DFT results

When a substitutional germanium impurity at the arsenic site (Ge_As) in PtAs [P6₃/mmc, hexagonal] (dopant: Ge, 25%) is calculated with r2SCAN meta-GGA, the electronic DOS in a window of about ±0.4 eV centered on the Fermi energy is 0.421 states/eV per atom. When N substituting for C in rock-salt HfC [Fm-3m] (1 in 16) is calculated with DFT (PBE), the electronic DOS in a window of about ±0.4 eV centered on the Fermi energy is 0.141 states/eV per atom. We ran AM05 on a substitutional sulfur impurity at the nitrogen site (S_N) in Ga₂NAs [R3m, rhombohedral] (dopant: S, 25%) and found that its electronic DOS in a window of about ±0.4 eV centered on the Fermi energy is 0.160 states/eV per atom. When rock salt titanium nitride [Fm3̄m, cubic] is calculated with vdW-DF-cx, the electronic DOS in a window of about ±0.4 eV centered on the Fermi energy is 0.416 states/eV per atom. We ran DFT (PBEsol) on RbSbO₃ [Pm3̄m, cubic] (remark: doubtful) and found that its electronic DOS in a window of about ±0.4 eV centered on the Fermi energy is 0.118 states/eV per atom. We ran DFT (PBE) on Co₃NiSi₈ [Pmmm, orthorhombic] and found that its electronic DOS in a window of about ±0.4 eV centered on the Fermi energy is 0.271 states/eV per atom. We ran LAK on Fe3InC [Pm-3m] and found that its electronic DOS in a window of about ±0.4 eV centered on the Fermi energy is 0.672 states/eV per atom, its spin polarization ratio near the Fermi energy is -62.14 % and its largest on-site spin moment is 2.398 μB. When CsCl-type ruthenium aluminide is calculated with DFT-LDA, the electronic DOS in a window of about ±0.4 eV centered on the Fermi energy is 0.754 states/eV per atom. We ran DFT (PBEsol) on Mg₂YLu₃ [C2, monoclinic] and found that its electronic DOS in a window of about ±0.4 eV centered on the Fermi energy is 1.260 states/eV per atom and its mixing enthalpy with respect to R32 MgY₂ and R32 MgLu₂ is 4.911 meV atom⁻¹. When Br substituting for Te in SnSiTe [P4/nmm] (1 in 8) is calculated with r2SCAN+rVV10+SOC, the electronic DOS in a window of about ±0.4 eV centered on the Fermi energy is 0.360 states/eV per atom. When a substitutional zirconium impurity at the vanadium site (Zr_V) in TaVC [P3̄m1, trigonal] (1-in-8 replacement) is calculated with DFT-LDA, the electronic DOS in a window of about ±0.4 eV centered on the Fermi energy is 0.531 states/eV per atom. We ran DFT (PBE) on AlB2-type yttrium diboride and found that its electronic DOS in a window of about ±0.4 eV centered on the Fermi energy is 0.331 states/eV per atom.